Calculated properties

crystal; case; functional; remark; +1/0 CTL referenced to the VBM of amorphous ZrO2 [eV]; separation between the amorphous ZrO2 conduction-band edge and the +1/0 trap level, E_C − E_t [eV]; +1/0 CTL referenced to the VBM of amorphous Al2O3 [eV]; separation between the amorphous Al2O3 conduction-band edge and the +1/0 trap level, E_C − E_t [eV]
missing O atom near the interface of amorphous ZrO2 with amorphous Al2O3; site in the amorphous ZrO2 film, 4.1 Å off interface 2, CN = 3 (Zr); hybrid DFT (HSE06); "one site in one model; a metastable level; the glass itself may hold the carrier; not converged with the cell's size; this method missed its lab check"; 4.29; 0.78; 3.91; 1.53